C18H4F4N4Se4 (P-1) (lattice fixed to that of C18H4F4N4S4) was studied in Hartree-Fock, where its calculated direct band gap equals 7.837 eV.
Within HSE06+D3, Sn3SiS4Se4 (P2/m) (+1.5% biaxial strain in (100), no Poisson relaxation) is found to have a calculated direct band gap of 1.759 eV, a strain energy of 5.186 meV per atom and an average in-plane stress (tensile positive) of 2.274 GPa.
Within DFT-PBEsol, SnMg2SiN4 (I-4) (-4.5% biaxial strain in (001), no Poisson relaxation) is found to have a calculated direct band gap of 2.857 eV.
Within DFT-PBEsol, Pb2B2SiO7 (P-421m) is found to have a calculated direct band gap of 3.338 eV.
Within DFT-HSE06, WLi6O6 (R-3) is found to have a calculated direct band gap of 5.083 eV.
InCaNO (Pca21) (lattice fixed to that of CaGaNO) was studied in HSE12, where its calculated direct band gap equals 2.979 eV.
Within DFT-PBEsol, Ga4AgCuAs2Te4 (C222) (at 4 gigapascals) (remark: doubtful: the gap is so narrow that the bands may be crossed or inverted) is found to have a calculated direct band gap of 0.119 eV.
Si (P42/mnm) was studied in LC-ωPBE, where its calculated direct band gap equals 6.541 eV and its median optical excitation energy equals 9.166 eV. In experiments on Si (phase not stated), the smallest direct gap is 3.4 eV (4 K).
Within DFT (LDA), GaRbAsH (P63mc) (lattice fixed to that of RbAlAsH) is found to have a calculated direct band gap of 0.718 eV.
Within GW (G0W0@HSE06), GeC (P63/mmc) (-1.2% uniaxial deformation along [0001]) is found to have a calculated direct band gap of 1.090 eV.
Within DFT-HSE06, TlSnAgS3 (Cmcm) (biaxial ε∥ = +1.6%, (001) plane) is found to have a calculated direct band gap of 1.082 eV and a median optical excitation energy of 4.167 eV.
Within HSE06+D3, HfSn2S4Se2 (C2/m) is found to have a calculated direct band gap of 1.547 eV.